First-principles data

transition-state theory on rev-vdW-DF2//r2SCAN+rVV10 (no better than guessing on published processes) predicts that the initial uptake of HfCl4 after the inhibitor benzaldehyde (100 Pa; a full layer wherever it stays) on bare W(110) vs. amorphous Si3N4 (4.3 nm⁻² NH2, 4.3 nm⁻² NH) (precursor at 10 Pa) (remark: this method missed its lab check on sticking probabilities; first steps on ideal surfaces, not a film's selectivity; one patch of a glass that a learned potential made; the limits are for a further step that takes 1 s or no time; the slab has a lower form; this approach missed its lab check on selectivity; uptake on Si3N4 may be too high; uptake on W(110) is rough) has a lower limit of the common logarithm of the W(110)-to-Si3N4 uptake-rate ratio at 150 °C of -2.3, a lower limit of the common logarithm of the W(110)-to-Si3N4 uptake-rate ratio at 250 °C of -5.3, a lower limit of the common logarithm of the W(110)-to-Si3N4 uptake-rate ratio at 350 °C of -7.3, an upper limit of the log10 uptake-rate ratio W(110)/Si3N4 at 150 °C of 0.0, an upper limit of the log10 uptake-rate ratio W(110)/Si3N4 at 250 °C of 0.0 and an upper limit of the log10 uptake-rate ratio W(110)/Si3N4 at 350 °C of 0.0.